Computed values

Mo (molybdenum) (Im-3m, #229), brittle cleavage along a (100) sheet of Pb solutes occupying Mo lattice sites, 2.52 Pb atoms/nm² (1 per 4 primitive surface cells), charge-neutral supercell, cleaved between atomic layers 1.58 Å apart by RPBE on rescaled r²SCAN geometries (remark: not checked against measurements; may be of another magnetic state) => change in rigid work of separation per Pb atom relative to the pure crystal -3.50 eV, critical stress σc for rigid cleavage, estimated at the r²SCAN peak-stress opening 29.8 GPa, relative change in cohesive strength vs. the pure crystal (estimated at the r2SCAN peak-stress separation) -19.8 %